compound & symmetry & method & result \\
\hline
magnesium iridium germanide Mg$_4$IrGe & C2/c & r2SCAN & D(E$_F$) with spin-orbit interaction 0.52 per eV per atom \\
yttrium scandium arsenide YScAs & P4/nmm & r2SCAN & mean atomic volume 22.3 Å³/atom \\